Computed values

According to r2SCAN on HSE06 geometries, Nb on Zr's site next to Y on Zr's site in monoclinic ZrO2 (P21/c) (charge +1, spin 1/2, about C1 symmetry, nucleus: Zr with 7 O at 2.07 to 2.19 Å, 2.19 Å from the atom with the most spin) (remark: the isotropic part lacks core polarization; in a test radical the isotropic part was over 25% off the all-electron value) has a ⁹¹Zr dipolar hyperfine term T (A∥ = a_iso + 2T) of 0.44 MHz.